DFT results

orthorhombic Al4 As1 N1 P2 (No. 25), neutral phosphorus vacancy defect (site 2 of 2), 32-atom host supercell, chemical potentials taken from the elemental phases / r2SCAN / formation energy E_f 3.66 eV
monoclinic Cu3 Zr1 (No. 12), neutral copper on the zirconium site (16-fold site), 36-atom simulation cell, Cu-rich chemical potentials / r2SCAN / formation energy E_f -0.06 eV
rhombohedral Ba1 La2 O6 Ru1 (No. 148), neutral barium on the lanthanum site, 40-atom host supercell, chemical potentials taken from the elemental phases / PBEsol / formation energy E_f 1.74 eV
hexagonal Bi2 Sc6 Zn1 (No. 189), neutral zinc on the bismuth site, 27-atom host supercell, chemical potentials taken from the elemental phases / LDA (remark: doubtful: it includes the strain energy of another functional's geometry) / formation energy E_f 2.05 eV
InAl7P5As3 (Cm), neutral As vacancy (site 2 of 3), 32-atom cell, from the pure elements / r2SCAN / formation energy E_f 3.70 eV
monoclinic Al2 Cu1 Pt2 Ti1 (No. 10), neutral titanium on the platinum site (13-fold site), 36-atom host supercell, chemical potentials taken from the elemental phases / r²SCAN+SOC (remark: doubtful: it includes the strain energy of another functional's geometry) / formation energy E_f 0.61 eV
orthorhombic Cd1 O3 V1 (No. 62), neutral oxygen vacancy defect (1-fold site), 40-atom host supercell, chemical potentials taken from the elemental phases / r²SCAN+D3(BJ) (remark: doubtful: it includes the strain energy of another functional's geometry) / formation energy E_f 5.05 eV
tetragonal Cu6 Pt1 Zn1 (No. 123), neutral platinum vacancy defect, 32-atom host supercell, chemical potentials taken from the elemental phases / r2SCAN / formation energy E_f 2.12 eV
tetragonal B2 Mg1 S4 (No. 87), neutral sulfur vacancy defect, 56-atom host supercell, chemical potentials taken from the elemental phases / HSE06 (remark: doubtful: it includes the strain energy of another functional's geometry) / formation energy E_f 3.72 eV
trigonal C6 Nb1 Ti5 (No. 164), neutral carbon vacancy defect (site 2 of 3), 48-atom host supercell, chemical potentials taken from the elemental phases / PBEsol / formation energy E_f 0.93 eV
Tl2SeCl2Br4 (I4/m), neutral Se vacancy, 36-atom cell, from the pure elements / PET-OMat-S (machine-learned potential) (remark: doubtful: the cell's symmetry or starting geometry may have kept it from a lower structure) / formation energy E_f 2.48 eV
tetragonal ordered W1.5Mo1.5Pt (No. 115), neutral platinum vacancy defect (next to 4 Mo and 8 W), 32-atom host supercell, chemical potentials taken from the elemental phases / r2SCAN / formation energy E_f 4.28 eV
tetragonal Ga6 Sr1 (No. 123), neutral gallium vacancy defect (3-fold site), 28-atom simulation cell, Ga-rich chemical potentials / PET-OMat-S (machine-learned potential) / formation energy E_f 0.90 eV
hexagonal At1 O1 Tl3 (No. 194), neutral interstitial astatine, 30-atom host supercell, chemical potentials taken from the elemental phases / r2SCAN / formation energy E_f 1.69 eV
triclinic Cd5 Se6 Zn1 (No. 1), neutral selenium vacancy defect (site 5 of 6), 24-atom host supercell, chemical potentials taken from the elemental phases / LDA / formation energy E_f 2.54 eV
tetragonal Cu2 Hf3 Ru1 (No. 123), neutral ruthenium on the copper site, 24-atom host supercell, chemical potentials taken from the elemental phases / PBEsol / formation energy E_f -1.40 eV
rhombohedral Ca1 Ni2 O6 Ru1 (No. 146), neutral nickel vacancy defect (site 2 of 2), 40-atom host supercell, chemical potentials taken from the elemental phases / r2SCAN / formation energy E_f 2.00 eV
monoclinic Cd3 Se1 Te3 Zn1 (No. 6), neutral selenium on the tellurium site (next to 3 Cd and 1 Zn), 32-atom host supercell, chemical potentials taken from the elemental phases / HSE06 (remark: doubtful: it includes the strain energy of another functional's geometry) / formation energy E_f -0.41 eV
trigonal Ba3 O9 Sc1 Ta2 (No. 164), neutral interstitial oxygen, 30-atom host supercell, chemical potentials taken from the elemental phases / PBEsol / formation energy E_f -1.06 eV
orthorhombic Ag2 Si1 Sn1 Te4 (No. 42), neutral interstitial tin, 32-atom host supercell, chemical potentials taken from the elemental phases / PBEsol / formation energy E_f 0.54 eV
hexagonal Al1 Co5 (No. 189), neutral cobalt vacancy defect (next to 3 Al and 9 Co), 36-atom simulation cell, Al-rich chemical potentials / PBEsol / formation energy E_f 1.39 eV
cubic O6 Ru1 Sr2 Ti1 (No. 225), neutral ruthenium vacancy defect, 40-atom host supercell, chemical potentials taken from the elemental phases / PBEsol (remark: doubtful) / formation energy E_f 5.05 eV
trigonal Cd1 Ge1 Yb1 (No. 157), neutral ytterbium on the cadmium site, 27-atom host supercell, chemical potentials taken from the elemental phases / r2SCAN (remark: doubtful: it includes the strain energy of another functional's geometry) / formation energy E_f -0.34 eV
orthorhombic Hf1 Ra1 S3 (No. 38), neutral interstitial sulfur, 30-atom host supercell, chemical potentials taken from the elemental phases / r2SCAN (remark: doubtful: it includes the strain energy of another functional's geometry) / formation energy E_f 3.83 eV
tetragonal Mg4 Sc1 Zn5 (No. 123), neutral zinc vacancy defect (site 2 of 3), 40-atom host supercell, chemical potentials taken from the elemental phases / HSE06 (remark: doubtful: it includes the strain energy of another functional's geometry) / formation energy E_f 0.99 eV
trigonal Hf2 S4 Te2 Zr1 (No. 156), neutral hafnium on the zirconium site, 36-atom host supercell, chemical potentials taken from the elemental phases / PET-OMAD-S (machine-learned potential) (remark: doubtful: it includes the strain energy of another functional's geometry) / formation energy E_f 0.08 eV
tetragonal Al3 Ni1 Rh2 (No. 123), neutral aluminum vacancy defect (14-fold site), 24-atom host supercell, chemical potentials taken from the elemental phases / r²SCAN+rVV10 / formation energy E_f 2.65 eV
LaSc3Al8 (Cm), neutral Sc vacancy (next to 12 Al and 4 Sc), 36-atom cell, from the pure elements / r2SCAN / formation energy E_f 2.64 eV
trigonal Cd1 Mg2 O8 Zn5 (No. 156), neutral interstitial zinc, 48-atom host supercell, chemical potentials taken from the elemental phases / r²SCAN+D3(BJ)+SOC (remark: doubtful: it includes the strain energy of another functional's geometry) / formation energy E_f 1.19 eV
cubic Ag1 Al1 Au1 Y1 (No. 216), neutral gold on the aluminum site, 32-atom host supercell, chemical potentials taken from the elemental phases / r2SCAN / formation energy E_f 0.05 eV
cubic B3 N6 Na1 Sr4 (No. 229), neutral interstitial strontium, 28-atom host supercell, chemical potentials taken from the elemental phases / r²SCAN+D3(BJ)-ATM / formation energy E_f 5.79 eV
monoclinic C4 Mo1 W1 Zr2 (No. 10), neutral tungsten on the molybdenum site, 32-atom host supercell, chemical potentials taken from the elemental phases / PBEsol / formation energy E_f 0.00 eV